HfNi6Sb (P4/mmm)
functional: TM
density of states within about 0.4 eV of the Fermi energy: 0.544 states/eV per atom

L12 Rh3Ta (Pm-3m, #221), W-on-Rh substitution (WRh), on 1 of 24 sublattice sites
functional: HSE12
density of states within about 0.4 eV of the Fermi energy: 0.311 states/eV per atom